Calculated properties

We ran r2SCAN+rVV10 on the MgGa2SnAs4 (1 0 2) surface (I-42m, no. 121) and found that its surface formation energy is 0.79 J/m2.
When the NbIr2 (1 1 2) surface (I41/amd, no. 141) is calculated with r2SCAN meta-GGA, the surface formation energy is 2.80 J/m2.
When the PSe2 (2 1 -2) surface (P21, no. 4) is calculated with r2SCAN+rVV10, the surface formation energy is 0.20 J/m2.
When the hcp hafnium metal (11-23) surface (P63/mmc, no. 194) is calculated with r2SCAN meta-GGA, the surface formation energy is 2.20 J/m2.
When the Al2TeS2 (1 0 0) surface (I41md, no. 109) is calculated with r2SCAN+rVV10, the surface formation energy is 0.72 J/m2.
We ran DFT (PBEsol) on the Ru3Ge7 (1 1 1) surface (Im-3m, no. 229) and found that its surface formation energy is 1.29 J/m2.
When the (100) surface of CaNd6Se8 (Fm-3m) is calculated with r2SCAN meta-GGA, the surface formation energy is 0.52 J/m2.
When the ordered Sn0.25Si0.75O2 (1 1 2) surface (Immm, no. 71) is calculated with r2SCAN meta-GGA, the surface formation energy is 1.00 J/m2.
We ran r2SCAN meta-GGA on the Mg2ZnTe3 (0 1 0) surface (Cmc21, no. 36) and found that its surface formation energy is 0.32 J/m2.
We ran r2SCAN meta-GGA on the La3MnFeS7 (20-21) surface (P63, no. 173) (remark: may be polar) and found that its surface formation energy is 0.72 J/m2.
When the MnCo6Si (1 0 0) surface (Amm2, no. 38) is calculated with r2SCAN meta-GGA, the surface formation energy is 2.23 J/m2.
When the (11-3) surface of LuNiO3 (Pnma) is calculated with r2SCAN meta-GGA, the surface formation energy is 1.53 J/m2.
When the BaCdAsF (1 0 3) surface (P4/nmm, no. 129) is calculated with r2SCAN+rVV10, the surface formation energy is 0.77 J/m2.
We ran r2SCAN meta-GGA on the (102) surface of ZrFeSi (Pnma) and found that its surface formation energy is 2.42 J/m2.
When the (10-4) surface of CoPt3Bi8 (P2/m) (no spin) is calculated with r2SCAN+rVV10, the surface formation energy is 0.94 J/m2.
We ran r2SCAN+U on the beryllium ferrite (2 1 1) surface (Pnma, no. 62) and found that its surface formation energy is 1.52 J/m2.
When the (0001) surface of K3Cu3P2 (R-3m) is calculated with r2SCAN+rVV10 (remark: may be polar), the surface formation energy is 0.56 J/m2.
When the chalcopyrite CGSe (1 0 1) surface is calculated with r2SCAN meta-GGA, the surface formation energy is 0.47 J/m2.
When the (150) surface of P2Se5 (P21/c) is calculated with r2SCAN+rVV10, the surface formation energy is 0.19 J/m2.
When the KInSe2 (3 1 2) surface (I-42d, no. 122) is calculated with r2SCAN+rVV10, the surface formation energy is 0.48 J/m2.
We ran r2SCAN meta-GGA on the Y3Rh4Hg (10-11) surface (R-3m, no. 166) and found that its surface formation energy is 1.52 J/m2.
When the CaZnAl3 (1 0 1) surface (I4mm, no. 107) is calculated with r2SCAN meta-GGA, the surface formation energy is 1.15 J/m2.
When the (114) surface of KBaCu2Te4 (I4mm) is calculated with r2SCAN+rVV10, the surface formation energy is 0.45 J/m2.
We ran r2SCAN meta-GGA on the Cu2Al2Se3S (1 0 1) surface (C2, no. 5) and found that its surface formation energy is 0.55 J/m2.
When the InNb3O9 (0 0 1) surface (P21, no. 4) is calculated with r2SCAN+rVV10, the surface formation energy is 1.27 J/m2.
We ran r2SCAN meta-GGA on the Ba2LuOsO6 (1 0 0) surface (Fm-3m, no. 225) (remark: may be polar) and found that its surface formation energy is 1.26 J/m2.
When the Ca3MoO6 (01-12) surface (R-3, no. 148) is calculated with r2SCAN meta-GGA, the surface formation energy is 1.05 J/m2.
When the ordered Ga0.25Al0.75N (0 1 0) surface (Pm, no. 6) is calculated with r2SCAN meta-GGA, the surface formation energy is 2.37 J/m2.
We ran r2SCAN+rVV10 on the Sr2SiS4 (0 1 1) surface (P21, no. 4) and found that its surface formation energy is 0.46 J/m2.
We ran r2SCAN+rVV10 on the Cu3GaTe4 (1 0 2) surface (I-42m, no. 121) and found that its surface formation energy is 0.57 J/m2.
When the (10-12) surface of Zr2Se (P63/mmc) is calculated with r2SCAN meta-GGA, the surface formation energy is 1.54 J/m2.
When the CaAu8Bi3 (01-12) surface (R3m, no. 160) is calculated with r2SCAN+rVV10, the surface formation energy is 0.99 J/m2.